formula  symmetry  functional  RPA superexchange coupling across one anion [meV]
Ni₅O₈  R-3m  the RPA on the spins' coupling (on r2SCAN+U's orbitals)  -25.5